{"formula": "hexagonal Ti4SiC2S", "sg": "P-6m2, hexagonal", "xc": "HSEsol", "calculated band gap [eV]": 0.0}
{"formula": "monoclinic FeIr2Ni8", "sg": "C2/m, monoclinic", "case": "(100) surface plane, 12.3 Å film", "xc": "HISS", "calculated band gap [eV]": 0.0}
{"formula": "orthorhombic Rh2Ni", "sg": "Pmmn, orthorhombic", "case": "(010) surface plane, 9.2 Å film", "xc": "hybrid DFT (HSE06)", "calculated band gap [eV]": 0.0}
{"formula": "monoclinic hafnium dichloride", "sg": "Cm, monoclinic", "xc": "optB88-vdW", "calculated band gap [eV]": 0.7}
{"formula": "orthorhombic GaInAs2", "sg": "Pmc2_1, orthorhombic", "xc": "DFT (PBEsol)", "calculated band gap [eV]": 0.0, "lab value": "Ga0.5In0.5As (alloy): band gap 0.8 eV (polycrystal, 100 K, direct, n = 5e16 to 2.5e18 cm-3, photoconductivity)"}
{"formula": "triclinic NbSeSI2", "sg": "P-1, triclinic", "xc": "HSE06+D3", "calculated band gap [eV]": 2.2}
{"formula": "rhombohedral FeRh4Si2", "sg": "R-3m, rhombohedral", "case": "(10-11) surface plane, 10.4 Å film", "xc": "DFT (PBEsol)", "calculated band gap [eV]": 0.0}
{"formula": "tetragonal V8Au", "sg": "I4/mmm, tetragonal", "case": "(101) surface plane, 11.6 Å film", "xc": "DFT (PBEsol)", "calculated band gap [eV]": 0.0}
{"formula": "LiNbO3-type magnesium metastannate", "xc": "HSEsol", "calculated band gap [eV]": 4.1, "lab value": "MgSnO3 (phase not stated): optical gap 3.38 eV (film, direct allowed, spray-deposited from 1:1 Mg:Sn solution, annealed at 500 C, Tauc plot)"}
{"formula": "trigonal FrRb2Br3", "sg": "P-3m1, trigonal", "case": "(10-10) surface plane, 8.6 Å film", "xc": "hybrid DFT (HSE06)", "calculated band gap [eV]": 4.0}
{"formula": "monoclinic HgTl2SnI4", "sg": "C2/m, monoclinic", "case": "(010) surface plane, 7.0 Å film", "xc": "hybrid DFT (HSE06)", "calculated band gap [eV]": 2.2}
{"formula": "ScZrTi2P2", "sg": "I4mm", "case": "(100) surface, 5.5 Å film", "xc": "hybrid DFT (HSE06)", "calculated band gap [eV]": 0.0}